Computed values

AgTaTe$_3$ (Cmcm)
functional: PET-OMat-S (machine-learned potential)
formation energy from the elements: -0.18 eV atom⁻¹

Ca$_2$YMg$_3$ (P4/mmm)
functional: PET-MAD-S 1.6 (machine-learned potential)
formation energy from the elements: -0.09 eV atom⁻¹

PtAl$_3$ (R$\bar{3}$m)
functional: RPA@PBEsol
remark: doubtful: it includes the strain energy of another functional's geometry
formation energy from the elements: -0.42 eV atom⁻¹

Ru$_6$Ge$_2$Si (P$\bar{6}$)
functional: r2SCAN
formation energy from the elements: -0.08 eV atom⁻¹

Cs$_3$F$_2$I (P$\bar{3}$m1)
functional: HSE06
formation energy from the elements: -2.33 eV atom⁻¹

YFe$_2$S$_3$ (P$\bar{3}$m1)
functional: r2SCAN
remark: not the ground state
formation energy from the elements: -1.05 eV atom⁻¹

ordered Ta$_{0.25}$Nb$_{0.75}$As (C2)
functional: LDA
formation energy from the elements: -0.72 eV atom⁻¹

ZrSn$_2$S$_2$Se$_4$ (C2/m)
functional: rVV10
formation energy from the elements: -0.66 eV atom⁻¹

ordered Sn$_{0.25}$Ge$_{0.625}$Si$_{0.125}$ (P3m1)
functional: HSE06
formation energy from the elements: 0.08 eV atom⁻¹

Pd$_7$Ag (Fm$\bar{3}$m)
functional: PBEsol
formation energy from the elements: -0.01 eV atom⁻¹

LaCuAu$_2$ (I4/mmm)
functional: HSE06
formation energy from the elements: -0.47 eV atom⁻¹

LaSc$_2$O$_4$I (P4/mmm)
functional: r2SCAN
formation energy from the elements: -3.30 eV atom⁻¹